Task: estimate the rSCAN result for monoclinic Ge2Hg2PSb3 in C2 (remark: doubtful: it includes the strain energy of another functional's geometry).
Answer: formation enthalpy 0.07 eV/atom

Q: What does DFT-PBEsol give for monoclinic Ca2Se4Si in P21/m?
A: The formation enthalpy is -1.30 eV/atom.

Q: What does r²SCAN+rVV10+SOC give for orthorhombic CSiTa3 in Cmcm?
A: The formation enthalpy is -0.71 eV/atom.

Q: What does rev-vdW-DF2 give for Ti2Pt3S5Se5 in P3m1?
A: The formation enthalpy is -0.76 eV/atom.

Task: estimate the TM result for cubic Nb3Pd in Pm-3n.
Answer: formation enthalpy -0.15 eV/atom

Task: estimate the rev-vdW-DF2 result for Sb3AsN12 in R3m.
Answer: formation enthalpy 1.11 eV/atom

Task: estimate the optB88-vdW result for orthorhombic AlLa2Si in Amm2.
Answer: formation enthalpy -0.59 eV/atom

Task: estimate the DFT-PBEsol result for Cr5PtPdNi3 in Amm2 (remark: doubtful).
Answer: formation enthalpy 0.00 eV/atom

Task: estimate the rMS-RPBEl result for rhombohedral HgSe4TeZn4 in R3m (remark: doubtful: it includes the strain energy of another functional's geometry).
Answer: formation enthalpy -0.47 eV/atom

Q: What does DFT-PBEsol give for Ni12AlSi3 in P4/mmm?
A: The formation enthalpy is -0.51 eV/atom.

Task: estimate the DFT-HSE06 result for Ni2CuSn in P4/mmm (remark: doubtful: it includes the strain energy of another functional's geometry).
Answer: formation enthalpy -0.15 eV/atom

Task: estimate the DFT-PBEsol result for rhombohedral Cd2Se7Zn5 in R3m.
Answer: formation enthalpy -0.62 eV/atom

Task: estimate the r²SCAN+SOC result for monoclinic As2PTa2 in Cm (remark: doubtful: it includes the strain energy of another functional's geometry).
Answer: formation enthalpy -0.50 eV/atom

Q: What does DFT-r2SCAN give for Fe2RhCo2NiGa2 in P-4m2?
A: The formation enthalpy is -0.34 eV/atom.

Task: estimate the PET-MAD-S 1.6 (machine-learned potential) result for trigonal AgCl6Cu in P312.
Answer: formation enthalpy -0.34 eV/atom

Q: What does MACE-MPA-0 (machine-learned potential) give for tetragonal Pd2Sc3Zr in P4/mmm?
A: The formation enthalpy is -0.60 eV/atom.

Q: What does optB88-vdW give for rhombohedral Mo6Ru7 in R-3m (remark: doubtful: it includes the strain energy of another functional's geometry)?
A: The formation enthalpy is 0.15 eV/atom.

Q: What does SCAN give for trigonal PtS4W in P-3m1 (remark: doubtful: it includes the strain energy of another functional's geometry)?
A: The formation enthalpy is -0.48 eV/atom.

Task: estimate the DFT-HSE06 result for tetragonal Pb2SnSrTe4 in P4/mmm (remark: doubtful: it includes the strain energy of another functional's geometry).
Answer: formation enthalpy -0.78 eV/atom

Task: estimate the PET-OMat-S (machine-learned potential) result for TiZr3SSe7 in P3m1 (remark: doubtful: it includes the strain energy of another functional's geometry).
Answer: formation enthalpy -1.30 eV/atom

Q: What does SevenNet-0 (machine-learned potential) give for orthorhombic Mg2Te3Zn in Immm?
A: The formation enthalpy is -0.62 eV/atom.

Q: What does DFT-PBEsol give for tetragonal AgCrZr2 in P4/mmm?
A: The formation enthalpy is 0.01 eV/atom.

Task: estimate the MACE-MPA-0 (machine-learned potential) result for monoclinic Bi5Ir2O12 in C2/m.
Answer: formation enthalpy -1.23 eV/atom

Q: What does DFT-r2SCAN give for triclinic Cu3Li3P2S8 in P1?
A: The formation enthalpy is -0.75 eV/atom.